{"formula": "amorphous SiO2 with 4.1 OH per nm²", "case": "reaction O-H* + RuCpEt(CO)2 → O-RuEt(CO)2* + CpH (RuCpEt(CO)2 = dicarbonyl(cyclopentadienyl)(ethyl)ruthenium), 1.45 nm² cell, gas at 10 Pa", "xc": "transition-state theory on HSE06-D3(BJ)//r2SCAN+rVV10", "remark": "r2SCAN+rVV10 missed its lab check on sticking probabilities; one patch of a glass that a learned potential made; the adsorbed and transition states count from slightly different forms of the surface; the reference surface relaxed to a lower form; the slab has a lower form; with estimated vibrations", "log₁₀ of the net reaction rate per surface site (s⁻¹) at 150 °C, side reactions ignored": -10.1, "log₁₀ of the net reaction rate per surface site (s⁻¹) at 250 °C, side reactions ignored": -7.9, "log₁₀ of the net reaction rate per surface site (s⁻¹) at 350 °C, side reactions ignored": -6.4, "log₁₀ of the net reaction rate per surface site (s⁻¹) at 450 °C, side reactions ignored": -5.4}
{"formula": "amorphous Si3N4 with 4.3×10¹⁴ cm⁻² NH2 and 4.3×10¹⁴ cm⁻² NH", "case": "reaction [C2H3O2]* + Ru(EtCp)(NC4H4) → EtCp* + [C2H3O2]Ru(NC4H4) (Ru(EtCp)(NC4H4) = (ethylcyclopentadienyl)(pyrrolyl)ruthenium) at a full inhibitor layer of acetic acid (bound by AcOH + NH2* → C2H3O2* + NH3; 4.3 per nm²), less one molecule per cell,, 1.16 nm² cell, gas at 10 Pa", "xc": "transition-state theory on ωB97M-V//r2SCAN+rVV10", "remark": "not checked against measurements; from a constrained structure, not a true saddle; its edge-sharing tetrahedra may be unusually reactive; one patch of a glass that a learned potential made; the final products' energy is unknown; the slab has a lower form; with estimated vibrations", "log₁₀ of the net reaction rate per surface site (s⁻¹) at 150 °C, side reactions ignored": -52.2, "log₁₀ of the net reaction rate per surface site (s⁻¹) at 250 °C, side reactions ignored": -42.5, "log₁₀ of the net reaction rate per surface site (s⁻¹) at 350 °C, side reactions ignored": -36.0}
{"formula": "a-Al2O3 (7.2 OH/nm²)", "case": "reaction [C2H5O]* + Hf(NMe2)4 → NMe2* + [C2H5O]Hf(NMe2)3 (Hf(NMe2)4 = tetrakis(dimethylamido)hafnium) at a full inhibitor layer of ethanol (bound by EtOH + OH* → C2H5O* + H2O; 5.4 per nm²), 1.11 nm² cell, gas at 10 Pa", "xc": "transition-state theory on HSE06-D3(BJ)//r2SCAN+rVV10", "remark": "not checked against measurements; from a constrained structure, not a true saddle; in the adsorbed product the ligand only bridges to the surface; one patch of a glass that a learned potential made; the products lie above the transition state; the separated products may be too high; the slab has a lower form; with estimated vibrations", "log₁₀ of the net reaction rate per surface site (s⁻¹) at 150 °C, side reactions ignored": -11.3, "log₁₀ of the net reaction rate per surface site (s⁻¹) at 250 °C, side reactions ignored": -10.2, "log₁₀ of the net reaction rate per surface site (s⁻¹) at 350 °C, side reactions ignored": -9.4}
{"formula": "clean W(110)", "case": "reaction Mo(CO)6 → Mo(CO)5* + CO* at a full inhibitor layer of trimethylamine (bound by NMe3 → C3H8N* + ½ H2; 3.4 per nm²), less one molecule per cell,, 1.48 nm² cell, gas at 10 Pa", "xc": "transition-state theory on optB88-vdW//r2SCAN+rVV10", "remark": "not checked against measurements; an upper limit; the inhibitors move aside, over an unknown barrier; with estimated vibrations", "log₁₀ of the net reaction rate per surface site (s⁻¹) at 150 °C, side reactions ignored": 4.2, "log₁₀ of the net reaction rate per surface site (s⁻¹) at 250 °C, side reactions ignored": 4.2, "log₁₀ of the net reaction rate per surface site (s⁻¹) at 350 °C, side reactions ignored": 4.1}